DFT results

r²SCAN gives CrK$_{2}$O$_{3}$ [Cmcm, no. 63] a lowest energy among non-FM spin configurations, referenced to FM of -110 meV per magnetic atom.

r²SCAN gives AuCu$_{2}$Cs$_{3}$Sb$_{2}$ [C2/m, no. 12] a crystal density of 5.61 g/cc and a cohesive energy of 2.69 eV per atom.

r²SCAN predicts that GdNiGe [Pnma] has a magnetic moment per atom of 0.00 Bohr magnetons per atom.

r2SCAN+rVV10 gives CeRb$_{2}$Br$_{6}$ [Fm-3m, no. 225] a magnetic moment per atom of 0.00 Bohr magnetons per atom.

r²SCAN gives SrP$_{2}$N$_{4}$ [Ama2, no. 40] a cell volume per atom of 12.2 Å3/atom.

r2SCAN+rVV10 predicts that PaPtSe$_{4}$ [P2/m, no. 10] has a crystal density of 8.35 g/cc, a cohesive energy of 4.92 eV per atom and a DOS at E$_{F}$ of 0.433 per eV per atom.

a learned potential (on structures that it relaxed and DFT didn't) gives Ni$_{3}$CoGdB [Cmmm, no. 65] (ion: Ni, by: vacancy, directions: 1) an E$_{m}$ for Ni vacancy migration (ML potential) of 1.41 eV.

r²SCAN gives UCuSn [P63mc] a magnetic moment per atom of 0.00 Bohr magnetons per atom.